First-principles data

Within r²SCAN+rVV10, Hf(OiPr)4 adsorbed on amorphous SiO2 with 4.1 OH per nm² (associative (non-dissociative) adsorption at 0.34 nm⁻²) (remark: one small patch, and a learned potential made the glass; the surface is metastable, as it has a lower form; at best metastable, as a reacted form is lower in r2SCAN+rVV10) is found to have a shortest adsorbate–surface Hf–O distance of 2.42 Å, a shortest hydrogen bond donated by surface O-H groups, H···O distance of 1.57 Å, a maximum change in Hf–O bond length upon adsorption of 0.087 Å and a maximum change in C–O bond length upon adsorption of 0.027 Å.